Calculated properties

At the PBE0-D3(BJ)//ωB97X-D3(BJ) level, dissociative electron attachment to gas-phase NiCl2(OH2) giving NiCl(OH2)⁻ (a weakly bound complex of fragments) + Cl (remark: not checked against measurements; a ground state's spin is unsure) shows a thermochemical threshold energy at 0 K of 2.76 eV. At the B2GP-PLYP-D3(BJ)//ωB97X-D3(BJ) level, the gas-phase ion-pair formation e⁻ + PPhCl2 → PCl2⁻ + Ph⁺ + e⁻ (remark: not checked against measurements) shows a thermochemical threshold energy at 0 K of 10.09 eV. At the CCSD(T)//ωB97X-D3(BJ) level, the gas-phase dissociative ionization e⁻ + ZnEtI → ZnEt + I⁺ + 2 e⁻ (remark: not checked against measurements) shows a thermochemical threshold energy at 0 K of 13.71 eV. At the B2GP-PLYP-D3(BJ)//ωB97X-D3(BJ) level, the gas-phase ion-pair formation e⁻ + CNMe → NMe⁺ (rearranged) + C⁻ + e⁻ (parent molecule: methyl isocyanide) (remark: not checked against measurements) shows a thermochemical threshold energy at 0 K of 15.13 eV.